Simulation summary

r2SCAN+rVV10 gives LiHgSI in Pmma a ΔEf of -0.81 eV/atom. r2SCAN meta-GGA gives the (103) surface of NiPd5 in P4/mmm (ending in NiPd5 over NiPd5) a perpendicular relaxation of the outermost palladium atoms away from the slab's central plane of -0.01 Å and a perpendicular relaxation of the outermost nickel atoms away from the slab's central plane of -0.05 Å. r2SCAN with HSE06 band edges gives the B(Si) defect in β-FeSi2 (on the 16g position, fractional coordinates 0.13, 0.04, 0.73) a (0/1−) acceptor level above the valence band of 0.30 eV and a (0/1−) acceptor level below the conduction band of 1.30 eV. HSE06 hybrid DFT predicts that the Zr(Sc) defect in ScVO4 in Cmcm (remark: further charges may be stable) has a (1+/0) donor level above the valence band of 3.70 eV and a (1+/0) donor level below the conduction band of 0.93 eV. r2SCAN+rVV10 predicts that hole self-trapping in InSbS3 in Pnma (remark: no self-trapped carrier was found) has a polaron self-trapping energy of 0.00 eV. r2SCAN+U gives the (010) surface plane of Ba4Y2Fe2O11 in Pmc21 (O-terminated, with 2 O beneath, from the bulk band edges) an ionization energy of 4.91 eV. r2SCAN+rVV10 predicts that ScSbSe3 in P21/m has a computed single-layer band gap of 0.95 eV, a computed monolayer direct band gap of 1.28 eV and a computed single-layer band gap including spin-orbit interaction of 0.91 eV. r2SCAN meta-GGA predicts that a dilute Al impurity in SrMg4Sn2 in P42/mnm (remark: it replaces Sn; with a chemical potential of -0.78 eV for the replaced atom) has a solution enthalpy referenced to the pure solute element of 0.28 eV. r2SCAN+rVV10 predicts that the (10-11) surface plane of SrAs in P-62m (terminated by half a layer of Sr, with As beneath, from the bulk band edges) has a conduction band minimum below the vacuum level of 2.48 eV. r2SCAN with HSE06 band edges predicts that the F(i) defect in SrVO2(SeO3)F in Pbca has a ZPL position for hole capture by a center of charge -1 of 2.66 eV, a relaxation energy E_rel (hole capture, initial charge -1) of 1.66 eV, an emission peak energy for radiative hole capture in charge state -1 of 1.00 eV and a full width at half maximum of the emission band at 300 K for hole capture at charge -1 of 0.75 eV. HSE06 hybrid DFT gives Al on Si's site next to a vacancy of Si in 4H-SiC in P63mc (remark: Al_Si–v_Si(-1) can rearrange into a lower defect; Al_Si–v_Si can rearrange into a lower defect; another spin is within 0.1 eV) a magnetic moment (q = -1) of 2 μ_B. r2SCAN meta-GGA predicts that YNiSn in Pnma has a first-neighbor distance r(Ni–Sn) of 2.58 Å and a first-neighbor distance r(Y–Ni) of 3.02 Å. HSE06 hybrid DFT predicts that the (110) surface of RbMnO2 in P-1 (ending in Rb over Rb and Rb, from the bulk band edges) has a conduction band minimum below the vacuum level of -0.60 eV. HSE06 hybrid DFT gives the (103) surface plane of Ba3Lu2O6 in I4/mmm (Ba-terminated, with 2 O beneath, from the bulk band edges) a conduction band minimum below the vacuum level of 0.04 eV. r2SCAN with HSE06 band edges gives alpha-Zn2V2O7 in C2/c (remark: only lower bounds) a p-type Fermi-level pinning energy relative to the valence band maximum of 1.50 eV and an n-type Fermi-level limit below the conduction band edge of 0.00 eV. r2SCAN meta-GGA predicts that the (11-1) surface of DyTaO4 in P2/c (ending in O over 2 O) has a surface energy of 0.99 J m-2.